DFT results

Compound; Symmetry; System; Method; Average electron effective mass [m0]
Nb₂Mo₂O₁₁; #166; isolated sheet, layer count 2; HSE12; 0.55